r2SCAN+rVV10 run on MoF6 on a suspended single layer of MoS2, non-dissociative adsorption, θ = 0.72 nm⁻² (remark: not checked against measurements; the gap nearly closes, so it's sensitive to the cell and method) finished: electronic adsorption energy ΔE_ads, exothermic negative = -0.32 eV